NiHf2S4 (space group Fd-3m); derived from Boltzmann transport at a constant relaxation time (r2SCAN's bands fitted to HSE06's, with spin-orbit coupling), and from Boltzmann transport with scattering in proportion to the density of states (r2SCAN's bands fitted to HSE06's, with spin-orbit coupling); undoped Seebeck coefficient at 300 K on which both scattering models agree 12 μV/K
AgCuHgGeTe4 (space group I-4), temperature: 300, bands: hse06; derived from Boltzmann transport at a constant relaxation time (r2SCAN's bands fitted to HSE06's, with spin-orbit coupling), and from Boltzmann transport with scattering in proportion to the density of states (r2SCAN's bands fitted to HSE06's, with spin-orbit coupling); undoped Seebeck coefficient at 300 K on which both scattering models agree -105 μV/K
LaScPd2Bi2 (space group R3m), temperature: 300, bands: hse06; derived from Boltzmann transport at a constant relaxation time (r2SCAN's bands fitted to HSE06's, with spin-orbit coupling), and from Boltzmann transport with scattering in proportion to the density of states (r2SCAN's bands fitted to HSE06's, with spin-orbit coupling); undoped Seebeck coefficient at 300 K on which both scattering models agree 83 μV/K
ordered Sn0.75Ge0.25 (space group Pmn2_1), temperature: 300, bands: hse06; derived from Boltzmann transport at a constant relaxation time (r2SCAN's bands fitted to HSE06's, with spin-orbit coupling), and from Boltzmann transport with scattering in proportion to the density of states (r2SCAN's bands fitted to HSE06's, with spin-orbit coupling); undoped Seebeck coefficient at 300 K on which both scattering models agree 0.0 μV/K